DFT results

With SCAN+rVV10, we obtain for La3YO (space group Pm-3m, no. 221) (1 GPa) a density of states within about 0.2 eV of the Fermi level of 0.750 states/eV per atom.
Calculations on Sb4SSe3Te2 (space group R3m) with HSE06+D3(BJ) yield an energy of formation of -0.21 eV per atom.
With SevenNet-l3i5+D3(BJ) (machine-learned potential), we obtain for MgBi2Te4 (space group R-3m, no. 166) (+2.4% [0001]/[1-100] shear strain) an energy relative to the unstrained cell of 1.491 meV/atom and a shear stress of 0.643 GPa.
With LDA, we obtain for Ca6HfSe2S6 (space group Fm-3m, no. 225) an energy of mixing from Ca6HfS8 and Ca6HfSe8 in the Fm-3m structure of 13.90 meV/atom.
With r2SCAN, we obtain for Cu2O (space group Pn-3m, no. 224) (+3% strain along [110], no Poisson relaxation) an energy relative to the unstrained cell of 4.796 meV/atom and a uniaxial stress, positive in tension of 3.978 GPa.
With r2SCAN-L, we obtain for CdBi2HfO6 (space group R3) (on the lattice of MgBi2HfO6) a theoretical band gap of 3.14 eV.
Calculations on NaCuInGaTe4 (space group I-4) with r2SCAN yield a volume of 32.2 Å³ per atom.
Calculations on Ga2AlP2As (space group Imm2, no. 44) (under biaxial strain of +3% in the (010) plane) with PET-OMAD-S (machine-learned potential) yield a volume of 21.9 Å³ per atom.
With BEEF-vdW, we obtain for Sr2CaPbTe4 (space group P2/m, no. 10) a shear modulus (Hill average) of 20.34 GPa, a Young's modulus (Hill average) of 50.61 GPa, a Poisson's ratio (Hill average) of 0.244, a longitudinal speed of sound in a polycrystal of 3.394 km/s and a transverse speed of sound in a polycrystal of 1.974 km/s.
Calculations on Sr2AgAuCu2Si4 (space group C222) with r2SCAN+rVV10 yield a volume of 18.5 Å³ per atom.
Calculations on Cu2CdSiSTe2Se (space group Cm, no. 8) with r2SCAN yield a mean electron mass of 0.14 electron masses.
Calculations on InGaAlP3 (space group P3m1) (+1.5% biaxial strain in the (0001) plane, other dimensions held) with LDA yield a theoretical band gap of 0.85 eV.
With HSE06, we obtain for ordered MgSiAs0.5P1.5 (space group C2, no. 5) a theoretical band gap of 1.94 eV.
Calculations on Mn2IrB2 (space group Cmmm, no. 65) with HSE06 yield a lowest optical phonon at the zone centre (negative if imaginary) of 167.5 cm⁻¹.
Calculations on CaSnO2S (space group P4mm, no. 99) with SevenNet-l3i5 (machine-learned potential) yield an elastic constant C44 of 20.57 GPa, a Poisson's ratio (Hill average) of 0.310, a longitudinal speed of sound in a polycrystal of 5.392 km/s, a transverse speed of sound in a polycrystal of 2.828 km/s and an elastic Debye temperature of 361.7 K.
With r2SCAN, we obtain for V2MoFe (space group F-43m, no. 216) (remark: doubtful) a density of 7.783 g/cm³, a mean distance to the nearest neighbour of 2.600 Å, a lattice constant a of 6.005 Å and a mean distance from the Fe site to its 8 nearest neighbours of 2.600 Å.
Calculations on CsCl-type CoZr with r2SCAN (remark: not the ground state) yield a density of states within about 0.2 eV of the Fermi level of 0.540 states/eV per atom, a mean Fermi velocity of 5.314 10⁵ m/s, a spin polarisation near the Fermi level of 57.36 % and a largest spin moment on one atom of 1.479 μB.
Calculations on CsTlAg2Br3Cl (space group P1, no. 1) with PET-MAD-S 1.6 (machine-learned potential) yield a volume of 34.8 Å³ per atom.
Calculations on AgPbTeF (space group P4/nmm, no. 129) with HSE06 yield a theoretical band gap of 1.50 eV.
Calculations on Hf2MoPd (space group Cmmm, no. 65) with HSE06 yield a volume of 18.2 Å³ per atom.
With SCAN, we obtain for TiRhCu4 (space group F-43m, no. 216) a volume of 12.4 Å³ per atom.
With GAM, we obtain for MoPtNi2 (space group Pmm2, no. 25) a density of states within about 0.2 eV of the Fermi level of 0.987 states/eV per atom, a mean Fermi velocity of 3.047 10⁵ m/s and an energy relative to the I-4m2 structure of 53.48 meV/atom.
With PBEsol, we obtain for ordered Sn0.25Ge0.125Si0.625 (space group P-42m, no. 111) a lowest optical phonon at the zone centre (negative if imaginary) of 66.80 cm⁻¹.
Calculations on rhombohedral Sb2Te3 (space group R-3m, no. 166) (+1.6% uniaxial deformation along [1-100]) with r2SCAN+D3(BJ) yield a mean transverse strain of -0.528 %.
With HSE06, we obtain for CdBe3Te4 (space group Pmm2) a transverse speed of sound in a polycrystal of 2.444 km/s and an elastic Debye temperature of 275.8 K.
Calculations on GaBP2 (space group R3m, no. 160) (under biaxial strain of +3% in the (0001) plane) with r2SCAN yield an energy relative to the unstrained cell of 21.18 meV/atom and a mean in-plane stress, positive in tension of 6.805 GPa.
With r2SCAN, we obtain for NaMoAl2F6 (space group Fm-3m, no. 225) an energy of formation of -2.05 eV per atom.
Calculations on Ba2AuCuP2 (space group P-6m2, no. 187) with PBEsol yield a lowest optical phonon at the zone centre (negative if imaginary) of 67.68 cm⁻¹, a resistivity from phonons at 300 K (in the basal plane) of 41.13 μΩ cm, a resistivity from phonons at 300 K (along c) of 112.9 μΩ cm, an electron-phonon coupling constant λ of 0.220 and an electrons' mean free path at 300 K of 10.70 nm.
Calculations on AuIrO2 (space group P6_3/mmc, no. 194) with rSCAN yield a theoretical smallest direct gap of 1.599 eV.
With PBEsol, we obtain for CsCdSb (space group P4/nmm, no. 129) an energy of formation of -0.41 eV per atom.
Calculations on HfZr2SiO8 (space group P-42m, no. 111) (keeping the HfZr2TiO8 lattice) with PBEsol yield a static permittivity of 21.4.
With LDA, we obtain for Pb3S2Se (space group Immm) a bulk modulus of 63 GPa.